Simulation summary

1. I/Pt(111) adlayer system with atomic I, in-plane cell area 1.29 nm²: optB88-vdW//rev-vdW-DF2 mean formation energy per adsorbate (0.8 per nm², against I2(g)) -1.77 eV, mean formation energy per adsorbate (1.6 per nm², against I2(g)) -1.72 eV, mean formation energy per adsorbate (2.3 per nm², against I2(g)) -1.67 eV, mean formation energy per adsorbate (3.1 per nm², against I2(g)) -1.63 eV, mean formation energy per adsorbate (3.9 per nm², against I2(g)) -1.56 eV, mean formation energy per adsorbate (4.7 per nm², against I2(g)) -1.50 eV
2. O(2×2)/Ru(0001) surface with hcp-site O at 1/4 ML coverage, F atom (bonded to Ru of the surface; one of 2 alike) of reacted F2 (split into 2 × F (on Ru)), 0.99 nm⁻² coverage: r2SCAN ΔSCF on r2SCAN+rVV10 geometries (remark: not checked against measurements; other products may be lower) core-level F 1s binding-energy shift (relative to F bonded to F in gaseous F2, after adding the adsorbate-free surface's work function) -9.57 eV, initial-state part of the F 1s shift (relative to F bonded to F in gaseous F2, after adding the adsorbate-free surface's work function) -4.37 eV, final-state (screening) part of the F 1s shift (relative to F bonded to F in gaseous F2, after adding the adsorbate-free surface's work function) -5.20 eV
3. Ga in place of one Si atom 4.5 Å below the Si-terminated hexagonal MoSi2(10-11) surface: BEEF-vdW on rescaled rev-vdW-DF2 geometries (remark: the same calculation in rev-vdW-DF2 missed its lab check on pure metals) substitution energy (Ga taken from gaseous GaH3 minus 3/2 H2, Si returned to solid Si) -0.76 eV
4. pristine Cu(111), reaction [C4H9S]* + Hf(MeCp)2Me(OMe) → Me* + [C4H9S]Hf(MeCp)2(OMe)* (Hf(MeCp)2Me(OMe) = methoxo(methyl)bis(methylcyclopentadienyl)hafnium) at a full inhibitor layer of butanethiol (bound by BuSH → C4H9S* + ½ H2; 6.1 per nm²), 1.48 nm² periodic slab, gas held at 10 Pa: transition-state theory on r2SCAN+rVV10 (remark: not checked against measurements; a higher saddle may lie on the way; an inhibitor lifts off the surface, over an unknown barrier; from a constrained structure, not a true saddle; includes a rearrangement of the surface; the top may be a constrained point on the way into the layer; with estimated vibrations) Arrhenius activation energy of the reaction from the adsorbed state (250 °C) 2.45 eV, log10 of the prefactor of the reaction from the adsorbed state in s⁻¹ (250 °C) 11.6, log10 of the rate constant of the reaction from the adsorbed state in s⁻¹ (250 °C) -12.0, log10 of the forward rate per site in s⁻¹, ignoring the reverse reaction (250 °C) -22.6
5. bixbyite In₂O₃, substitutional Li impurity at the In site, charge 0, on the In site with 6 O at 2.13 to 2.23 Å, atom: In with 5 O at 2.09 to 2.21 Å, 3.4 Å from the defect: r2SCAN ΔSCF (remark: such values missed their lab check, which had only other elements) core-level In 3d binding-energy shift (relative to the same site in the perfect crystal) 0.13 eV, core-level In 3d binding-energy shift (relative to the mean over In's sites in the perfect crystal) 0.15 eV, initial-state part of the In 3d shift (relative to the same site in the perfect crystal) 0.17 eV, final-state (screening) part of the In 3d shift (relative to the same site in the perfect crystal) -0.04 eV
6. Hf₀.₅Zr₀.₅O₂ in space group Pca2₁ (No. 29), (011) film, in-plane biaxial strain -1%, a single quasi-random Hf₁₆Zr₁₆O₆₄ configuration: HSE06 on r2SCAN+rVV10 geometries (remark: not checked against measurements) calculated band gap 5.72 eV
7. near-interfacial V_O in an amorphous HfO₂/InGaZnO₄ bilayer, both layers amorphous, site with 1 Ga, 2 In and 1 Zn neighbors in amorphous InGaZnO₄, 2.4 Å away from interface 1: HSE06 (remark: one site in one model; a metastable level; the glass itself may hold the carrier; includes a wider rearrangement of the stack; this method missed its lab check; includes rebonding) vertical level above valence band of amorphous InGaZnO4 (charge +1 to 0) 3.32 eV, relaxation energy after the vertical transition (charge +1 to 0) 0.94 eV, vertical level above valence band of amorphous InGaZnO4 (charge 0 to +1) 1.34 eV, relaxation energy after the vertical transition (charge 0 to +1) 1.05 eV, mass-weighted displacement ΔQ between the charge states (+1/0) 19.1 amu^½ Å
8. amorphous In-Ga-Zn-O (In:Ga:Zn = 3:1:2), In atom (bonded to 5 O at 2.04 to 2.64 Å), defect-free quenched configuration #5: HSE06 on r2SCAN geometries (remark: such values missed their lab check, which had only other elements; a learned potential made the glass; the sign means little, as η is near 1) quadrupole coupling C_Q of ¹¹⁵In -317 MHz
9. gas-phase dissociation Ru(acac)⁻ → Ru⁻ + acac, acac: acetylacetonato: ωB97M-V//ωB97X-D3(BJ) (remark: not checked against measurements; an atom's spin-orbit lowering may be too small) dissociation energy at 0 K 3.06 eV
10. HfO₂ in the orthorhombic Pbcn structure with 3.12% Si substitution on the cation sublattice, fully relaxed Hf₃₁SiO₆₄ supercell, one special quasi-random structure: r2SCAN (remark: not checked against measurements) energy relative to the polar Pca21 phase 4.8 meV per formula unit
11. interstitial O in a-InGaZnO₄ at a reduced density of 5.24 g/cm³, at a site where it rests at charge 0 as a peroxide ion, with O bonded to Zn at 1.96 Å, Zn at 2.10 Å, In at 2.23 Å, and O bonded to Zn at 2.01 Å, In at 2.32 Å: r2SCAN (remark: a learned potential made the glass; not checked against measurements, and a related check on crystals missed; a single hole may be bound too weakly; one site in one model) effective correlation energy U -0.38 eV
12. bare α-Al2O3(0001), etch step *Al + *OH + HF(g) → *Al-F + H2O(g) (HF turning OH into H2O; once the site has reacted with 1 HF), 1.37 nm² cell: RPBE//r2SCAN+rVV10 (remark: not checked against measurements; a barrierless path may exist; a better way to the gas may need less; a higher saddle may lie on the way; a lower path may exist; a surface atom is also pulled from its site; the saddle covers only a later part of the step) overall barrier (largest rise from any state to a later one, desorption included) 1.40 eV